Simulation summary

compound & symmetry & system & functional & remark & lowest principal value of the elastic dipole (positive if it expands the crystal) (charge 0) [eV] & middle principal value of the elastic dipole (positive if it expands the crystal) (charge 0) [eV] & highest principal value of the elastic dipole (positive if it expands the crystal) (charge 0) [eV] \\
\hline
4H-silicon carbide & #186 & F_{C}-N_{C} complex, in its lowest form at each charge & r²SCAN & not checked against measurements & -8.2 & 5.9 & 25.9 \\